DFT results

trigonal NiNpO6Pd (space group P-31c, No. 163) / r2SCAN+U / computed energy band gap: 1.4 eV
monoclinic GdO6VYb2 (space group C2/m, No. 12) / r2SCAN+U / computed energy band gap: 0.0 eV
triclinic Ge13PSi17Zn (space group P1, No. 1) / DFT (r2SCAN) / computed energy band gap: 0.0 eV
SrAgMgF6 (space group P42nm) / hybrid DFT (HSE06) / computed energy band gap: 2.6 eV